Computed values

Within r2SCAN+rVV10 with HSE06 band edges, the Ni(111)–LaGaO3(100) interface is found to have an n-type SBH of 2.03 eV.
Within r2SCAN, InBi/SiGe(001) is found to have an interfacial energy γ of 0.64 J/m^2.
Si(100) [Fd-3m] with a NbO(100) [Pm-3m] overlayer was studied in r2SCAN+rVV10 (remark: this method failed a lab check: work of separation), where its work of interfacial separation equals 3.16 J/m^2.
Within r2SCAN with HSE06 band edges, largely disordered Mg3Nb on amorphous HfO2 with 4.5 O/nm² between them (remark: a learned potential made the glass; doubtful) is found to have a p-type SBH of 4.492 eV.
Within r2SCAN+rVV10 with HSE06 band edges, BaH2(100) [Pnma] grown on BaTe(100) [Fm-3m] is found to have a valence band offset E_v(BaH2) − E_v(BaTe) of -0.41 eV and a conduction band offset E_c(BaH2) − E_c(BaTe) of 1.43 eV.
Within r2SCAN+rVV10 with HSE06 band edges, LaAlO3(110) [Pm-3m] grown on Y2O3(110) [Ia-3] is found to have a valence band offset E_v(LaAlO3) − E_v(Y2O3) of -0.15 eV and a conduction band offset E_c(LaAlO3) − E_c(Y2O3) of -0.96 eV.
R-3c PrAlO3(11-20) on P-4m2 AlInAs2(100) [zincblende (110)] was studied in r2SCAN+rVV10 with HSE06 band edges (remark: 4f levels left out), where its valence band offset E_v(PrAlO3) − E_v(AlInAs2) equals -3.34 eV and its conduction band offset E_c(PrAlO3) − E_c(AlInAs2) equals 0.71 eV.
a LaInO3/CaZrO3 heterostructure on LaInO3(001) was studied in a dielectric-dependent hybrid + SOC, where its valence band offset E_v(LaInO3) − E_v(CaZrO3) equals 0.561 eV, its computed energy gap of LaInO3 equals 4.780 eV and its computed energy gap of CaZrO3 equals 5.945 eV.
a W3Pd gate on Al2O3 was studied in r2SCAN (remark: a learned potential made the glass; this method failed a lab check: effective work function on HfO₂), where its WF_eff equals 4.151 eV.
Within r2SCAN+rVV10, the Al3Sc(111)–corundum-type Al2O3(01−12) interface is found to have an interface spacing of 1.95 Å.
Within r2SCAN with hybrid band edges, Ta0.9La0.1O1.75N0.44 on 4H-SiC (remark: a learned potential made the glass) is found to have a valence band offset (hole barrier) of 1.279 eV.
Within r2SCAN+rVV10, SrAl4O7(110) [C2/c] with a PtSi(101) [Pnma] overlayer (remark: this method failed a lab check: work of separation) is found to have a work of interfacial separation of 1.54 J/m^2.
Ti3Cu4/SiGe(001) was studied in r2SCAN, where its interfacial energy γ equals -0.36 J/m^2.
Within r2SCAN, crystalline NbPt on amorphous ZrO2 (remark: a learned potential made the glass; this method failed its lab check) is found to have a WF_eff of 4.037 eV.
Within r2SCAN with HSE06's opening, amorphous SiO2/largely crystalline HfO2 with an oxide layer of 50% Ca and 50% Po (remark: a learned potential made the glass) is found to have a computed slab E_g of 3.814 eV.
Within r2SCAN+rVV10 with HSE06 band edges, PbI2(0001) [P6_3mc] [4H polytype] grown on GaP(111)B [F-43m] is found to have a valence band offset E_v(PbI2) − E_v(GaP) of -2.11 eV.
Within r2SCAN+rVV10 with HSE06 band edges, R-3 Zn2SiO4(11-20) on R-3 MgTiO3(10-14) is found to have a valence band offset E_v(Zn2SiO4) − E_v(MgTiO3) of 0.16 eV and a conduction band offset E_c(Zn2SiO4) − E_c(MgTiO3) of -0.26 eV.
a Tl(10-10) contact to ML phosphorene was studied in r2SCAN+rVV10 with HSE06 band edges (remark: this method failed a lab check: a barrier's change between two contacts, against spectra), where its n-type SBH equals 0.307 eV and its p-type SBH equals 1.211 eV.
GeF2(011) [P2_12_12_1] with a LaSb(100) [Fm-3m] overlayer was studied in r2SCAN+rVV10 (remark: this method failed a lab check: work of separation), where its work of interfacial separation equals 0.74 J/m^2.
PtCoO2(0001) [R-3m]/NdRhO3(011) [Pnma] was studied in r2SCAN+rVV10 with HSE06 band edges (remark: this method failed a lab check: a barrier's change between two metals on one substrate; 4f levels left out), where its n-type SBH equals 1.25 eV and its p-type SBH equals 1.01 eV.
Ti2N(110) [P4_2/mnm] with a TaAs(101) [I4_1md] overlayer was studied in r2SCAN+rVV10, where its work of interfacial separation equals 3.99 J/m^2, its shortest distance across the interface equals 2.48 Å and its contact potential difference equals 2.06 eV.
AgCl(100) [Fm-3m] grown on TiO2(112) [I4_1/amd] was studied in r2SCAN+rVV10 with HSE06 band edges, where its valence band offset E_v(AgCl) − E_v(TiO2) equals 2.26 eV and its conduction band offset E_c(AgCl) − E_c(TiO2) equals 1.02 eV.
Within r2SCAN, ScB2/6H-SiC(0001) is found to have an interfacial energy γ of 0.82 J/m^2.
Within HSE06 + SOC, a Ga0.375Al0.625P/Ga0.5Al0.5P heterostructure on Ga0.375Al0.625P(110) is found to have a conduction band offset E_c(Ga0.5Al0.5P) − E_c(Ga0.375Al0.625P) of 0.065 eV, a valence band offset E_v(Ga0.375Al0.625P) − E_v(Ga0.5Al0.5P) of -0.071 eV, a computed energy gap of Ga0.375Al0.625P of 2.237 eV and a computed energy gap of Ga0.5Al0.5P of 2.231 eV.